Q: What does DFT-PBEsol give for In6NI3 in Fm-3m?
A: The density is 5.268 g/cm³, the mean distance to the nearest neighbour is 2.781 Å, the lattice constant a is 11.10 Å and the mean distance from the In site to its first shell of neighbours is 2.396 Å.

Task: estimate the DFT-PBEsol result for Pb2CdS2Se in P3m1.
Answer: density 7.614 g/cm³, mean distance to the nearest neighbour 2.847 Å, lattice constant a 4.104 Å, lattice constant c 10.02 Å and mean distance from the Cd site to its 6 nearest neighbours 2.785 Å

Task: estimate the PBE+D3(BJ) result for VSnTe4 in P3m1 (spins alternating (10-10) planes).
Answer: density 6.818 g/cm³ and mean distance to the nearest neighbour 2.830 Å

Task: estimate the DFT-PBEsol result for HfCoNiSi2 in Cmme.
Answer: density 8.942 g/cm³, mean distance to the nearest neighbour 2.345 Å, lattice constant a 5.227 Å, lattice constant b 9.614 Å and lattice constant c 5.208 Å

Task: estimate the DFT-PBEsol result for KAgNiP2 in I-4m2.
Answer: density 5.251 g/cm³, mean distance to the nearest neighbour 2.518 Å, lattice constant a 4.187 Å, lattice constant c 9.652 Å and mean distance from the K site to its 16 nearest neighbours 3.181 Å

Task: estimate the rev-vdW-DF2 result for MoReSe4 in R3m.
Answer: density 8.124 g/cm³, mean distance to the nearest neighbour 2.536 Å, lattice constant a 3.317 Å, lattice constant c 38.49 Å and mean distance from the Se site to its 3 nearest neighbours 2.537 Å

Q: What does DFT-PBEsol give for La3TiAl2O9 in Cmmm?
A: The density is 6.570 g/cm³, the mean distance to the nearest neighbour is 2.036 Å, the lattice constant a is 5.396 Å, the lattice constant b is 16.19 Å, the lattice constant c is 3.833 Å and the mean distance from the Ti site to its 6 nearest neighbours is 1.955 Å.

Q: What does PBE+D3(BJ) give for W3TaSe6Te2 in Pmm2?
A: The density is 9.466 g/cm³, the mean distance to the nearest neighbour is 2.577 Å, the lattice constant a is 3.372 Å, the lattice constant b is 13.00 Å, the lattice constant c is 5.848 Å and the mean distance from the Ta site to its 6 nearest neighbours is 2.636 Å.

Task: estimate the DFT-PBEsol result for cubic perovskite SrNbO3.
Answer: density 5.874 g/cm³, mean distance to the nearest neighbour 2.172 Å, lattice constant a 4.012 Å and mean distance from the Nb site to its 6 nearest neighbours 2.006 Å
As measured, SrNbO3 (Pm-3m) has a = 4.023 Å (cubic perovskite).

Task: estimate the DFT-r2SCAN result for C15 TaV2 in Fd-3m (under uniaxial strain of -1% in the [001] direction).
Answer: density 10.51 g/cm³, mean distance to the nearest neighbour 2.643 Å, shortest distance from Ta to its first shell of neighbours 2.922 Å, longest distance from Ta to its first shell of neighbours 3.073 Å and mean transverse strain 0.412 %

Task: estimate the DFT-PBE result for WAs2 in I4/mmm.
Answer: density 9.742 g/cm³, mean distance to the nearest neighbour 2.680 Å, lattice constant a 3.115 Å, lattice constant c 11.72 Å and mean distance from the As site to its 10 nearest neighbours 2.980 Å

Task: estimate the rev-vdW-DF2 result for WMo3Se8 in P-6m2.
Answer: density 7.428 g/cm³, mean distance to the nearest neighbour 2.541 Å, lattice constant a 3.303 Å, lattice constant c 26.11 Å and mean distance from the Se site to its 3 nearest neighbours 2.541 Å

Task: estimate the DFT-PBE result for ZnSnN2 in Cm.
Answer: density 6.271 g/cm³ and mean distance to the nearest neighbour 2.064 Å

Task: estimate the DFT-PBEsol result for cubic ZnTe ((001) in-plane biaxial strain of -0.8%).
Answer: density 5.776 g/cm³, mean distance to the nearest neighbour 2.622 Å, shortest distance from Zn to its first shell of neighbours 2.622 Å, longest distance from Zn to its first shell of neighbours 2.622 Å and strain normal to the (001) plane 0.896 %
Experimentally, unstrained ZnTe (zincblende, F-43m) has a density of 5.636 g/cm³.

Q: What does DFT (LDA) give for GaSb2P2As in P3m1?
A: The density is 4.720 g/cm³, the mean distance to the nearest neighbour is 2.494 Å, the lattice constant a is 3.834 Å, the lattice constant c is 12.44 Å and the mean distance from the Sb site to its 4 nearest neighbours is 2.764 Å.

Task: estimate the DFT-PBE result for Al3P2As in Imm2.
Answer: density 2.777 g/cm³, mean distance to the nearest neighbour 2.398 Å, lattice constant a 3.947 Å, lattice constant b 11.84 Å, lattice constant c 5.576 Å and mean distance from the Al site to its 4 nearest neighbours 2.416 Å